First-principles data

Task: estimate the DFT-r2SCAN result for CsK2Au7 (space group #38).
Answer: net spin moment 0.0 μB per atom

Task: estimate the r2SCAN+D4 result for C14H12O3N4 (space group #4).
Answer: density 1.57 g/cm^3 and energy relative to the most stable decomposition products 327 meV atom⁻¹

Task: estimate the DFT-r2SCAN result for the CaAl2Se2S2 (110) surface (space group #40).
Answer: specific surface energy 0.4 J/m²

Task: estimate the DFT-r2SCAN result for KWSbO6 (space group #46).
Answer: ΔHf -2.1 eV/atom

Q: What does r2SCAN+rVV10 give for CdI2-type SiS2 (space group P-3m1)?
A: The shear modulus μ is 32 GPa and the elastic modulus is 79 GPa.

Q: What does HSE06 fit to orders, Monte Carlo give for double perovskite LiLa2MoO6 (transition: Curie)?
A: The TC (HSE06, energy mapping) is 4 K.

Q: What does r2SCAN+rVV10 give for cubic BaF2 (space group Fm-3m)?
A: The ΔHf is -4.2 eV/atom.
Experiment gives it a formation enthalpy of -1207.1 kJ/mol (298 K).

Q: What does DFT-r2SCAN give for Co2B (space group I4/mcm)?
A: The ΔHf is -0.2 eV/atom.